Computed values

Q: What does DD-PBE0 on HSE06 geometries give for hydrogen at an interstitial site neighboring zirconium at the aluminum position in wurtzite aluminium nitride [P6_3mc] (charge +1, spin 1/2, about Cs symmetry, nucleus: Al with 4 N at 1.88 to 1.90 Å, 3.92 Å from the atom with the most spin, mean of 2 alike) (remark: this charge is never the stable one; the isotropic part lacks core polarization)?
A: The isotropic ²⁷Al hyperfine coupling a is 25.6 MHz and the axial ²⁷Al hyperfine coupling b (A∥ = a + 2b) is 3.19 MHz.

Q: What does r²SCAN on HSE06 geometries give for vanadium at the aluminum position in sapphire (aluminium oxide) (charge -1, spin 3/2, about C3 symmetry, nucleus: Al with 6 O at 1.81 to 1.98 Å, 3.52 Å from the atom with the most spin, mean of 3 alike) (remark: the isotropic part lacks core polarization)?
A: The isotropic ²⁷Al hyperfine coupling a is 3.78 MHz and the axial ²⁷Al hyperfine coupling b (A∥ = a + 2b) is 0.55 MHz.

Q: What does DD-PBE0 on HSE06 geometries give for nitrogen at the oxygen position neighboring aluminum at the zirconium position in monoclinic zirconium oxide (charge +1, spin 1/2, on the O site with 3 Zr at a mean 2.09 Å, about C1 symmetry, nucleus: Al with 4 O at 1.79 to 2.08 Å and 1 N at 1.93 Å, part of the defect, 1.93 Å from the atom with the most spin) (remark: this charge is never the stable one; the isotropic part lacks core polarization)?
A: The isotropic ²⁷Al hyperfine coupling a is -27.8 MHz and the axial ²⁷Al hyperfine coupling b (A∥ = a + 2b) is 0.76 MHz.